formula; symmetry; case; functional; remark; result
LiLaZn4Ge4; P4mm; +1.5% uniaxial strain along [110]; RPBE; -; electronic density of states near the Fermi level (within about 0.2 eV) 0.189 states/eV per atom
C49 titanium disilicide; Cmcm, no. 63; -2% uniaxial strain along [010]; PBE; -; "electronic density of states near the Fermi level (within about 0.2 eV) 0.272 states/eV per atom; strain-induced change in total energy 3.569 meV/atom; uniaxial tensile stress (negative in compression) -3.651 GPa"
AgIn2; I4/mmm; started as Fmmm; PBEsol; -; "electronic density of states near the Fermi level (within about 0.2 eV) 0.435 states/eV per atom; average vF 11.48 10⁵ m/s"
NiCdSb3; I4mm, no. 107; on the lattice of PtCdSb3; rVV10; doubtful; electronic density of states near the Fermi level (within about 0.2 eV) 0.587 states/eV per atom
AgAl7; C2/m, no. 12; at 3 GPa; PBEsol; -; electronic density of states near the Fermi level (within about 0.2 eV) 0.370 states/eV per atom
AgCu2Sb; F-43m, no. 216; -; rev-vdW-DF2; -; "electronic density of states near the Fermi level (within about 0.2 eV) 0.341 states/eV per atom; average vF 6.431 10⁵ m/s"
Al4PNS3; P-6m2, no. 187; -; PBEsol; doubtful; electronic density of states near the Fermi level (within about 0.2 eV) 0.161 states/eV per atom
CuCdSe2; R3m, no. 160; -; r2SCAN+rVV10; -; "electronic density of states near the Fermi level (within about 0.2 eV) 0.566 states/eV per atom; average vF 4.058 10⁵ m/s"
cubic Laves phase NaPt2; -; -; PBE; doubtful; electronic density of states near the Fermi level (within about 0.2 eV) 0.406 states/eV per atom
AgIn2Sn2; I4/mmm, no. 139; -; optB88-vdW; -; electronic density of states near the Fermi level (within about 0.2 eV) 0.461 states/eV per atom
Ga2B3N4As; R3m, no. 160; +1.2% biaxial strain in the (0001) plane; r²SCAN; -; electronic density of states near the Fermi level (within about 0.2 eV) 0.123 states/eV per atom
Ba2FeVO6; Pmm2, no. 25; -4.5% biaxial strain in the (100) plane; PBE; -; "electronic density of states near the Fermi level (within about 0.2 eV) 0.253 states/eV per atom; spin polarization P close to the Fermi level -29.92 %; largest single-site spin moment (m_max) 2.967 μB"
HfTi2NbN4; P2/m, no. 10; -; r²SCAN; -; electronic density of states near the Fermi level (within about 0.2 eV) 0.422 states/eV per atom
Au2In; P63/mmc; -; r²SCAN; -; electronic density of states near the Fermi level (within about 0.2 eV) 0.250 states/eV per atom
WHfS3Se; -; two-dimensional (2D) nanosheet; PBEsol; -; electronic density of states near the Fermi level (within about 0.2 eV) 0.526 states/eV per atom
Y2Sc2BN5; I4/mmm, no. 139; -; PBEsol; -; electronic density of states near the Fermi level (within about 0.2 eV) 0.054 states/eV per atom